Calculated properties

Formula & Symmetry & Case & Theory & Remark & A$_{iso}$(⁷⁵As) [MHz] & Axial hyperfine interaction parameter b for ⁷⁵As (where A∥ = a + 2b) [MHz] \\
\hline
zinc-blende GaAs & F-43m & Sn on Ga's site next to a vacancy of Ga, charge 0, spin 1, about Cs symmetry, nucleus: As with 4 Ga at 2.45 to 2.48 Å, 4.1 Å from the atom with the most spin, mean of 2 alike & DD-PBE0 on HSE06 geometries & probably depends on the cell's size; the isotropic part lacks core polarization & 5.08 & 8.99 \\